Calculated properties

Sr3AuIn (C2/m)
functional: r2SCAN
calculated bandgap energy: 0.0 eV

Ca₂Pd₄BiSb₃ (#115)
functional: HSE06
calculated bandgap energy: 0.0 eV

Cu₂SiSe₄ (#121)
functional: r2SCAN
calculated bandgap energy: 0.0 eV

Mg₂Pd₃Sn (#166)
functional: HSE06
calculated bandgap energy: 0.0 eV

Yb₄Si₂O₇S₃ (#141)
functional: r2SCAN
calculated bandgap energy: 0.0 eV

C14H22 (P21/c)
functional: r²SCAN+rVV10
calculated bandgap energy: 4.6 eV

BaCa₂Se₃ (#164)
functional: r²SCAN+rVV10
calculated bandgap energy: 2.2 eV

Ag5VS4F2 (Amm2)
functional: HSE06
calculated bandgap energy: 1.1 eV

BiMn₆O₈(PO₄) (#216)
functional: r²SCAN+U
calculated bandgap energy: 0.0 eV

Ba2InSbAs (P21/m)
functional: HSE06
calculated bandgap energy: 0.0 eV

TlZrF₅ (#14)
functional: r2SCAN
calculated bandgap energy: 5.2 eV

MnCuAs (copper manganese arsenide) (#62)
functional: HSE06
calculated bandgap energy: 0.4 eV